DFT results

We ran r2SCAN+D3(BJ) on Ba3LaY3O9 in R3 (remark: doubtful: it includes the strain energy of another functional's geometry) and found that its mixing enthalpy with respect to R3 Ba3Y4O9 and R3 Ba3La4O9 is 4.392 meV/atom.